First-principles data

crystal, symmetry, case, method, remark, result
FeRu, No. 227, -, PBEsol, not the ground state, cell length a 7.295 angstrom; ρ_calc 10.74 g/cm³; mean NN distance 2.579 angstrom; shortest interatomic distance 2.579 angstrom
Pb4SnS5, I4/mmm, "(100) surface, 8.5 Å film", PBE, -, ionization energy 4.51 eV
ordered AlP0.5As0.5(11-20) slab, No. 160, film 9.9 angstroms in thickness, PBE, -, ionization energy 5.48 eV
In2Ga2SbP3, No. 35, -, r²SCAN, -, bulk modulus K 67 GPa